Calculated properties

## CsS3Ta (space group P6_3mc, No. 186)
r2SCAN results
crystal density: 4.73 g/cm^3
ΔE vs. competing phases: 23 meV per atom
E_coh per atom: 4.86 eV atom⁻¹

## AlCuO4Zn2 (space group I-42m, No. 121)
r2SCAN results
magnetic moment per atom: 0.00 μB per atom

## Hg3Sb2As4 (space group C2/c)
r²SCAN+rVV10 results
formation energy: 0.04 eV atom⁻¹

## Hf3N (space group R-3c)
r²SCAN+rVV10 results
elongation of the equilibrium crystal shape: 1.06
Wulff shape flatness: 1
surface energy weighted by Wulff facet area fractions: 2.41 J/m²
E_f of a 5 nm nanoparticle: -0.743 eV atom⁻¹
particle sphericity from the Wulff construction: 0.95

## Li4Pd3 (space group I4/mmm), (001) surface
the study of adsorption in BEEF-vdW (on RPBE's structures) results
standard deviation of the hydrogen adsorption energy over the BEEF-vdW ensemble: 0.16 eV
standard deviation of the sulfur adsorption energy over the BEEF-vdW ensemble: 0.19 eV
σ_BEEF-vdW(ΔE_ads(H) − ΔE_ads(S)): 0.21 eV

## BaMg2(10-12) (space group P6_3/mmc, No. 194)
r2SCAN results
work function Φ: 2.48 eV

## calcite (CCaO3), ion: H, by: interstitial, directions: 1
a learned potential (on structures that it relaxed and DFT didn't) results
ML-potential diffusion barrier for interstitial hydrogen along the most favourable path: 0.588 eV

## CuHfTi(103) (space group P4/nmm, No. 129), slab: large
r2SCAN results
sulfur adsorption energy calculated with the r²SCAN functional: -3.69 eV

## C16SrTa8Ti7(301) (space group P-1, No. 2)
PBEsol results
work function Φ: 3.54 eV

## Ni4PtU(211) (space group F-43m, No. 216)
r2SCAN results
surface formation energy: 2.27 J/m²

## Bi3Cd5O12 (space group R-3, No. 148)
r2SCAN results
calculated bandgap energy: 0.00 eV

## CuHf5Pb3(10-10) (space group P6_3/mcm, No. 193)
r2SCAN results
surface formation energy: 1.25 J/m²

## Fe2Co3 (space group I4/mmm)
r2SCAN results
rms electron velocity at the Fermi level: 6.83 10⁵ m/s
ħω_p,a: 6.85 eV
ħω_p,b: 6.85 eV
plasma frequency along the c axis: 6.70 eV

## O9W2Zn3 (space group P2_1/m, No. 11)
HSE06 results
atomic volume: 15.2 Å3/atom

## GaNaP (space group C2/m, No. 12)
r2SCAN results
formation energy: -0.50 eV atom⁻¹

## Bi2O12S3 (space group C2/c, No. 15), neutral O vacancy defect (VO)
r2SCAN results
change in net spin moment caused by a single vacancy: 0.00 μB